Computed values

beta-NiB4O7 by r2SCAN+U -> largest spin moment within a sphere 1.71 μB
Gd2W2O9 (space group Cmcm) by r2SCAN -> largest spin moment within a sphere 6.84 μB, best other order less best altermagnet 0.0 meV per magnetic atom
Bi4Cu3V2O14 (space group P-1) by r2SCAN -> largest spin moment within a sphere 0.64 μB
K4W2OCl10 (space group I4/mmm) by r2SCAN+U+rVV10 -> largest spin moment within a sphere 0.84 μB
NiGa2GeO6 (space group C2/c) by r2SCAN+U -> largest spin moment within a sphere 1.69 μB
Ca2ZrMoO6 (space group P21/c) by r2SCAN+U -> largest spin moment within a sphere 1.10 μB, best other order less best altermagnet -9.6 meV per magnetic atom
Ba2Mn2PO3F7 (space group P21/c) by r2SCAN+U -> largest spin moment within a sphere 4.19 μB, best other order less best altermagnet -1.3 meV per magnetic atom
molybdenum iron boride (Mo2FeB2) (space group P4/mbm) by r2SCAN -> largest spin moment within a sphere 2.55 μB, best other order less best altermagnet -21 meV per magnetic atom
Gd2SeCl4 (space group C2/c) by r2SCAN -> largest spin moment within a sphere 6.97 μB, best other order less best altermagnet 0.0 meV per magnetic atom
NaTlTcBr6 (space group P-31c) by r2SCAN+rVV10 -> largest spin moment within a sphere 2.19 μB
MnAg2Au9 (space group P4/mmm) by r2SCAN -> largest spin moment within a sphere 4.38 μB
CrNi2 (space group Cmcm) by r2SCAN -> largest spin moment within a sphere 2.34 μB